According to r2SCAN+rVV10, a (101)-oriented tetragonal Mg2Cu2SnGe surface (P-4m2) has a surface formation energy of 1.17 J/m2.
According to r2SCAN+rVV10, tetragonal CdGa2GeAs4 (I-42m) has a modulus of rigidity (G) of 39 GPa and an E-modulus of 98 GPa.
According to r2SCAN+rVV10, trigonal Ba3P (P-31m) has a modulus of rigidity (G) of 4 GPa and an E-modulus of 10 GPa.
According to r2SCAN+rVV10, the (0001) surface of GaAlSi2As2 (P63mc) (remark: may be polar) has a surface formation energy of 1.19 J/m2.
At the r2SCAN level, a (11-23)-oriented rhombohedral Hf3CN surface (R-3) shows a surface formation energy of 2.07 J/m2.
According to r2SCAN, rhombohedral Ni6Fe3S8 (R-3m) has a D_calc of 5.03 g/cc, an energy relative to the most stable decomposition products of 10 meV per atom, an E_coh per atom of 4.34 eV/atom and an electronic DOS g(EF) of 0.54 per eV per atom.
At the HSE06 level, orthorhombic Cs4TiSiAs4 (I222) shows a computed band gap of 1.27 eV.
At the HSE06 level, monoclinic Si3F10 (C2) shows a computed band gap of 3.26 eV.